Computed values

crystal; space group; system; functional; remark; result
α′-Ga2S3; Cc, No. 9; +3.6% isotropic strain within the (001) plane; HSE06 hybrid DFT; doubtful: two programs disagree under PBEsol; "direction-averaged hole mass m_h (harmonic mean) 1.056 mₑ; strain-induced change in total energy 7.646 meV/atom"
CS2; Pna2_1, No. 33; P = 1.5 GPa; rVV10; -; calculated band gap 2.50 eV
Nb2Ag; Fmmm; -; DFT (PBEsol); -; lowest optical phonon frequency at Γ (imaginary shown as negative) 73.20 cm-1
CaMg2S3; C2/m, No. 12; -; PET-OMat-S (machine-learned potential); -; compression modulus 66 GPa
Y3Fe2Au; P4/mmm, No. 123; lattice parameters set to Y3Ru2Au values; r2SCAN meta-GGA; -; calculated band gap 0.00 eV
In2Ga2Al2AsN5; C2; -; PET-MAD-S 1.6 (machine-learned potential); -; enthalpy of formation -0.54 eV atom⁻¹
Pb3GeSe4; C2/m, No. 12; -; HISS; -; calculated band gap 0.50 eV
CdTiCl6; R-3, No. 148; -; HSE06+BSE; -; optical transition energy (median) 5.663 eV